Computed values

| Formula | Case | Method | Remark | Rigid-layer shear mode frequency [1/cm] | Interlayer breathing mode of rigid layers [1/cm] |
|---|---|---|---|---|---|
| parallel-stacked bilayer ZrSe₂ (AbC AbC) | sites lettered from the bottom, anions in capitals | rev-vdW-DF2 | not checked against measurements | 18.5 | 34.3 |
| a bilayer of α-In2Se3 (fourfold side up) on α-In2Se3 (fourfold side down) in AbBcA BcAaB stacking | sites lettered from the bottom, anions in capitals | optB86b-vdW | not checked against measurements | 14.8 | 21.2 |
| bilayer of MoSSe (S-Mo-Se from the bottom) on MoSSe (Se-Mo-S from the bottom) in AbA CbC stacking | sites lettered from the bottom, anions in capitals | optB86b-vdW | not checked against measurements | 17.2 | 30.1 |
| antiparallel bilayer of MoS2 in AbA BaB stacking | sites lettered from the bottom, anions in capitals | optB86b-vdW | not checked against measurements | 21.8 | 38.0 |